Computed values

δ-WN, point defect Ag_W, 1 out of 18; r²SCAN; density of states within about 0.4 eV of the Fermi energy: 0.382 states/eV per atom